Calculated properties

Calculations on Hf3ZrO8 (Amm2) (+0.75% biaxial strain in the (010) plane) with GGA-PBEsol yield a distance from Hf to its farthest first-shell neighbor of 2.064 Å and a strain along the (010) plane normal of -0.584 %.

Calculations on HfZr3S2Se6 (Pm, No. 6) (+1.5% axial strain in the [010] direction) with PBE+D3(BJ) yield a distance from Hf to its farthest first-shell neighbor of 2.694 Å and a mean ε_trans of -0.266 %.

Calculations on HfZr3O8 (Pmm2, No. 25) (biaxially strained by +2.4% in the (100) plane) with r²SCAN yield a distance from Hf to its farthest first-shell neighbor of 2.069 Å and a strain along the (100) plane normal of -1.801 %.

With GGA-PBE, we obtain for HfTiSiGe (Pmm2, No. 25) (pressure: 6 GPa) a distance from Hf to its farthest first-shell neighbor of 3.024 Å and a relative volume change of -5.073 %.

Calculations on HfZrO4 (Pmmn, No. 59) (biaxially strained by +0.8% in the (001) plane) with GGA-PBE yield a distance from Hf to its farthest first-shell neighbor of 2.075 Å and a strain along the (001) plane normal of -0.315 %.

Calculations on Hf2CoPtSi4 (Pm, No. 6) (biaxially strained by +1.5% in the (001) plane) with DFT-LDA yield a distance from Hf to its farthest first-shell neighbor of 3.141 Å and a strain along the (001) plane normal of -1.296 %.

Calculations on Hf4SO7 (P1, No. 1) (+1% axial strain in the [010] direction) with DFT-LDA yield a distance from Hf to its farthest first-shell neighbor of 2.424 Å and a mean ε_trans of -0.333 %.

Calculations on Ti2HfCN2 (Imm2, No. 44) (-1% axial strain in the [100] direction) with GGA-PBEsol yield a distance from Hf to its farthest first-shell neighbor of 2.215 Å and a mean ε_trans of 0.221 %.

Calculations on HfTiV2O8 (Pm, No. 6) (biaxially strained by -1% in the (001) plane) with GGA-PBEsol yield a distance from Hf to its farthest first-shell neighbor of 2.096 Å.

Calculations on Hf3Ti5Si8 (Pmm2, No. 25) (pressure: 5 GPa) with r²SCAN yield a distance from Hf to its farthest first-shell neighbor of 3.024 Å and a relative volume change of -3.659 %.

With GGA-PBEsol, we obtain for HfTiN (Pmn21, No. 31) (biaxially strained by -1.2% in the (010) plane) a distance from Hf to its farthest first-shell neighbor of 2.210 Å and a strain along the (010) plane normal of 1.302 %.

With GGA-PBEsol, we obtain for HfSnO4 (Cmmm) a distance from Hf to its farthest first-shell neighbor of 2.080 Å.

Calculations on HfZrN2 (Pmmn) (-1% biaxial strain in the (001) plane) with r²SCAN yield a distance from Hf to its farthest first-shell neighbor of 2.249 Å and a strain along the (001) plane normal of 0.528 %.

With r²SCAN, we obtain for Zr4Hf3N7 (C2/m, No. 12) (biaxially strained by +2% in the (001) plane) a distance from Hf to its farthest first-shell neighbor of 2.291 Å and a strain along the (001) plane normal of -1.415 %.

Calculations on HfZrTi2Si4 (Pm) (+1.2% biaxial strain in the (001) plane) with GGA-PBEsol yield a distance from Hf to its farthest first-shell neighbor of 2.811 Å and a strain along the (001) plane normal of -0.990 %.

With GGA-PBEsol, we obtain for ferroelectric orthorhombic HfO2 (biaxially strained by +3% in the (001) plane) a distance from Hf to its farthest first-shell neighbor of 2.338 Å and a strain along the (001) plane normal of -1.662 %.

With GGA-PBE, we obtain for HfZrNbN3 (Imm2) (-0.8% biaxial strain in the (001) plane) (remark: doubtful) a distance from Hf to its farthest first-shell neighbor of 2.239 Å.

Calculations on HfIr2NiSi4 (Pm, No. 6) (biaxially strained by +0.8% in the (010) plane) with GGA-PBE yield a distance from Hf to its farthest first-shell neighbor of 3.206 Å and a strain along the (010) plane normal of -0.790 %.

With GGA-PBEsol, we obtain for Hf3VO8 (C2/m, No. 12) (+3% axial strain in the [010] direction) a distance from Hf to its farthest first-shell neighbor of 2.130 Å and a mean ε_trans of -1.025 %.

Calculations on Hf2TiSnO8 (Immm, No. 71) with GGA-PBEsol yield a distance from Hf to its farthest first-shell neighbor of 2.083 Å.

Calculations on Hf2ZrTiO8 (Pmm2, No. 25) (-1.5% axial strain in the [100] direction) with GGA-PBE yield a distance from Hf to its farthest first-shell neighbor of 2.167 Å and a mean ε_trans of 0.523 %.

Calculations on Hf2SnGeO8 (Cmmm) (+1.5% biaxial strain in the (010) plane) with r²SCAN yield a distance from Hf to its farthest first-shell neighbor of 2.084 Å.

Calculations on FeB-type HfSi (Pnma) (-0.5% uniaxial strain along [100]) with GGA-PBE yield a distance from Hf to its farthest first-shell neighbor of 2.885 Å and a mean ε_trans of 0.147 %.

With r²SCAN, we obtain for HfTiO4 (Pc, No. 7) (+1.5% axial strain in the [001] direction) a distance from Hf to its farthest first-shell neighbor of 2.395 Å and a mean ε_trans of -0.367 %.

Calculations on HfMoCN (Pm, No. 6) (biaxially strained by +1.5% in the (001) plane) with GGA-PBEsol yield a distance from Hf to its farthest first-shell neighbor of 2.295 Å and a strain along the (001) plane normal of -1.240 %.

Calculations on Hf2Ti2VN5 (C2/m, No. 12) (biaxially strained by +1% in the (001) plane) with r²SCAN yield a distance from Hf to its farthest first-shell neighbor of 2.274 Å and a strain along the (001) plane normal of -0.653 %.

Calculations on HfSi2O6 (C222, No. 21) (biaxially strained by -0.8% in the (100) plane) with GGA-PBE yield a distance from Hf to its farthest first-shell neighbor of 1.950 Å and a strain along the (100) plane normal of 0.801 %.

With GGA-PBE, we obtain for HfTi2 (C2/m) (-2.4% uniaxial strain along [001]) a distance from Hf to its farthest first-shell neighbor of 3.116 Å and a mean ε_trans of 0.777 %.

Calculations on HfZr2TiO8 (C222, No. 21) (-3% axial strain in the [100] direction) with r²SCAN yield a distance from Hf to its farthest first-shell neighbor of 2.082 Å and a mean ε_trans of 1.263 %.

Calculations on HfTi4N5 (Immm, No. 71) (pressure: 4 GPa) with GGA-PBE yield a distance from Hf to its farthest first-shell neighbor of 2.197 Å and a relative volume change of -1.438 %.

Calculations on GeHfO4 (Cmmm) (-2.4% uniaxial strain along [001]) with GGA-PBE yield a distance from Hf to its farthest first-shell neighbor of 2.130 Å and a mean ε_trans of 0.747 %.

Calculations on HfWO5 (Pmn21) (+1% biaxial strain in the (010) plane) with GGA-PBEsol yield a distance from Hf to its farthest first-shell neighbor of 2.159 Å and a strain along the (010) plane normal of -0.502 %.